{"compound": "rhombohedral Li4NBr", "space_group": "R-3m", "method": "DFT (r2SCAN)", "density of states effective mass for electrons [m_e]": 0.90, "effective density of states for electrons at T = 300 K [per cm³]": 2.1e+19, "energy separation to the next conduction band [eV]": 2.46, "mh* [m_e]": 1.5, "m*_DOS,h [m_e]": 4.3, "effective density of states in the valence band at 300 K [per cm³]": 2.3e+20}